Calculated properties

According to PET-OMat-S (machine-learned potential), ordered Ti0.5Zr0.5O2 in C2/m, no. 12 (+3% strain applied along the [001] axis) has an E(ε) − E(0) of 5.671 meV atom⁻¹ and a stress along the uniaxial loading direction (positive for tension) of 4.365 GPa. At the DFT-r2SCAN level, CaAs in P-62m, no. 189 (+1% strain applied along the [0001] axis) shows an E(ε) − E(0) of 0.772 meV atom⁻¹ and a stress along the uniaxial loading direction (positive for tension) of 0.960 GPa.